DFT results

Crystal, Space group, System, Theory, Remark, Result
ZnO2, Pa-3, "Fe substituting for Zn, 12.5% Fe", PBEsol, -, net spin magnetization integrated over the cell 4 Bohr magnetons; largest atomic spin magnetic moment 3.416 Bohr magnetons
In2Ga3PAs4, Imm2, -, r2SCAN+rVV10+SOC, doubtful: it includes the strain energy of another functional's geometry, formation energy per atom -0.4 eV atom⁻¹
Sc4RhAu2Ag(10-10), R-3m, film thickness 6.8 Å, N12, -, calculated E_g 0.0 eV
Nb3MoRu2, P4/mmm, -, PET-OMat-S (machine-learned potential), -, incompressibility 219 GPa